First-principles data

formula & space group & case & method & result \\
\hline
tetragonal Ta1 V2 & #139 & on the lattice of ZrV2 & r2SCAN+SOC & density of states within about 0.2 eV of the Fermi level 1.628 states/eV per atom; mean Fermi velocity 3.085 10⁵ m/s \\
cubic Pt1 Sn1 Zr1 & #216 & +1.5% uniaxial strain along [001] & HSE06 & volume 21.5 Å³ per atom \\
tetragonal Ir2 Mo1 V1 & #123 & on the lattice of NbVIr2 & PBEsol & resistivity times mean free path, ρλ (in the basal plane) 5.244 10⁻¹⁶ Ω m²; resistivity times mean free path, ρλ (along c) 9.773 10⁻¹⁶ Ω m² \\
monoclinic Bi1 C2 O3 & #12 & - & rVV10 & volume 14.1 Å³ per atom \\